* Ca3RhN3 in P63/m: DFT (r2SCAN) ⟨V_Bader⟩(Ca) 13.2 Å3, ⟨V_Bader⟩(Rh) 20.2 Å3, ⟨V_Bader⟩(N) 17.9 Å3
* Ti6Sb2S in P-62m: DFT (r2SCAN) S 3p PDOS per atom integrated over occupied states 4.4, mean energy of the filled sulfur 3p states measured from the Fermi level -6.57 eV
* YAg4Al2 in I4/mmm: DFT (r2SCAN) shortest Al–Al distance 2.68 Å, shortest Ag–Ag distance 2.73 Å, distance between the nearest yttrium and silver atoms 2.95 Å
* Sc4IrPt3 in Pmmm: DFT (r2SCAN) DOS(EF) 0.49 per eV per atom
* Zr4Pt in I4/m: DFT (r2SCAN) distance between the nearest zirconium and platinum atoms 2.89 Å
* Bi2TiO5 in Cmcm: DFT (r2SCAN) O 2p PDOS per atom integrated over occupied states 5.0, DOS-weighted average of E − E_VBM over occupied O 2p states -2.79 eV
* SnTaSe2 in C2: DFT (r2SCAN) cell volume per atom 24 Å³ per atom
* ZnInSnSe4 in Imma: r2SCAN+rVV10 bandwidth of hyperbolic dispersion 0.09 eV, average interband dielectric loss factor ε″ over the 800–2500 nm band 0.99